Compound; Space group; Method; Remark; Enthalpy of mixing ΔH_mix from the Fd-3m end members YbCu2 and GdCu2 [meV per atom]
tetragonal YbGdCu4; I-4m2, tetragonal; r2SCAN; doubtful: the reference from which the result counts may be unsound; -2.319